Calculated properties

A neutral missing palladium atom (VPd) (site 3 of 5) in W-Pd-Sn compound WPd₁₂Sn₃ [No. 123] (32 atoms per supercell) was studied in N12, where its density of states within about 0.4 eV of the Fermi level equals 0.546 states/eV per atom.